Calculated properties

Ca2 Ga4 Mg1 Pd3 [P$\bar{4}$m2] by r²SCAN => ε″ (interband, 0.5 eV) 106, ε″ (interband, 0.75 eV) 47, ε″ (interband, 1 eV) 31, ε″ (interband, 1.25 eV) 25, ε″ (interband, 1.5 eV) 15, ε″ (interband, 2 eV) 7.2
Sr2SnVO6 [P21/c] by r2SCAN+U => magnitude of the V spin magnetic moment with spin-orbit coupling 0.80 Bohr magnetons, total spin mag. moment incl. SO coupling 1.00 μB per formula unit
ordered W$_{0.25}$Mo$_{0.75}$SeS [P$\bar{6}$m2] by r2SCAN+rVV10 shifted to the HSE06 gap => zero-frequency electronic refractive index 3.56, ε$_{∞}$ 12.6, RI at 589 nm 4.46, long-wavelength birefringence 0.771, double refraction for 589 nm light 1.547, threshold energy for direct absorption of 1 per micrometer 1.81 eV
Cl1 F2 N3 Sr6 [P$\bar{3}$m1] by r²SCAN => mean atomic volume 20.2 Å^3/atom
F6 H1 Ru1 [P$\bar{1}$] by HSE06 => calculated smallest direct band-gap energy E$_{g}$,dir 3.19 eV
Mg4Ir2InGe [P-6m2] by r²SCAN => energy width ΔE of the hyperbolic window 0.00 eV, average interband contribution to Im(ε) in the 800–2500 nm range 19
Ga1 Pd1 Rh1 Zr1 [I$\bar{4}$m2] by r²SCAN (remark: metallic, and in good metals electrons carry most of the heat) => Pugh's ratio B/G 3.67, compressional wave velocity 5.02 km/s, v$_{t}$ 2.25 km/s, average speed of sound 2.53 km/s, θ$_{D}$ 300 K, minimal lattice thermal conductivity (k$_{min}$) 0.84 W/(m·K)
ordered Ba$_{0.75}$Sr$_{0.25}$F$_{2}$ [I4/mmm] by HSE06 => calculated smallest direct band-gap energy E$_{g}$,dir 8.83 eV, calculated E$_{g}$ (with SOC) 8.66 eV